First-principles data

Calculations on a Ga atom (neighbours O at 1.87, 1.94, 1.99, 2.02 and 2.07 Å; nearest metal Ga at 2.86 Å; 1.95 Å from the defect) at an O vacancy with one H 2.5 Å away (charge 0; as H on metal; the missing O was bonded to 1 In and 3 Ga; the metals nearest to the vacant site are Ga at 1.8 Å, Ga at 2.0 Å, Ga at 2.3 Å, In at 2.6 Å and Ga at 3.2 Å) in indium gallium oxide (amorphous, 1 In per 2 Ga) with HSE06 on r2SCAN geometries (remark: not checked against measurements; a learned potential made the glass; this method's Ga and In couplings were 30 to 70% too small in two measured radicals; the isotropic part lacks core polarization; this form is never the stable one in HSE06) yield an isotropic ⁶⁹Ga hyperfine coupling of 207 MHz, a principal ⁶⁹Ga hyperfine value (smallest in size) of 192 MHz, a principal ⁶⁹Ga hyperfine value (middle in size) of 192 MHz and a principal ⁶⁹Ga hyperfine value (largest in size) of 237 MHz.

Calculations on a Ga atom (neighbours O at 1.84, 1.86 and 2.16 Å; nearest metal Zn at 2.99 Å; 2.95 Å from the defect) with the most spin in its sphere at an O vacancy with one H 3.6 Å away (charge 0; as H on metal; the missing O was bonded to 1 In, 2 Ga and 1 Zn; the metals nearest to the vacant site are Ga at 1.8 Å, Zn at 2.7 Å, Ga at 3.0 Å, Ga at 3.4 Å and Ga at 3.7 Å) in low-density amorphous structure of InGaZnO4 at 4.75 grams per cubic centimetre with DFT (r2SCAN) (remark: not checked against measurements; a learned potential made the glass; this method's Ga and In couplings were 30 to 70% too small in two measured radicals; the isotropic part lacks core polarization; this form is never the stable one in HSE06) yield an isotropic ⁶⁹Ga hyperfine coupling of 4288 MHz, a principal ⁶⁹Ga hyperfine value (smallest in size) of 4214 MHz, a principal ⁶⁹Ga hyperfine value (middle in size) of 4216 MHz and a principal ⁶⁹Ga hyperfine value (largest in size) of 4435 MHz.